{"compound": "LiAgO₂", "space_group": "C2/m, No. 12", "method": "DFT-HSE06", "bulk modulus K at the HSE06 level [GPa]": 77, "shear modulus calculated with the HSE06 hybrid functional [GPa]": 31, "Young's modulus E from the HSE06 hybrid functional [GPa]": 82}